Simulation summary

| formula | system | theory | remark | thermodynamic transition level ε(+2/-2) referenced to the valence band maximum of monoclinic HfO2 [eV] |
|---|---|---|---|---|
| O interstitial near the m-HfO2(001)/a-SiO2 interface | depth of 5.5 Å in amorphous SiO2 from interface 1, 1 O neighbor(s) in charge state +2, 2 Si neighbor(s) in charge state -2 | TASK | one site in one model; includes a wider rearrangement of the stack; the defect moves or rebonds away from this site; not converged with the cell's size; its depth differs with its charge; the same calculation in HSE06 missed its lab check | 1.62 |